Calculated properties

We ran r²SCAN+rVV10 on S diffusion along the coincidence interface of Ir(111) with two sheets of graphene (13:16 surface unit cell match, twist angle 13.9°, graphene strain -0.5% and -0.5%) (remark: the same calculation in r2SCAN missed its lab check; an idealized interface) and found that its energy of substitutional S above the most favourable S configuration there is 1.15 eV and its relative stability of the S interstitial/interstitialcy (energy above the lowest-energy S state there) is 0.00 eV.